compound & theory & remark & nearest-neighbor Al distance at the lowest-energy site [angstrom] & z$_{ad}$ − z$_{top}$(clean) at the lowest-energy site [angstrom] & magnitude of the adatom's Hirshfeld magnetic moment (spin only) at the lowest-energy site [Bohr magnetons] \\
\hline
single osmium atom on the (111) face of aluminum & r²SCAN+rVV10 & it's partly embedded in the top layer & 2.30 & 0.94 & 0.00 \\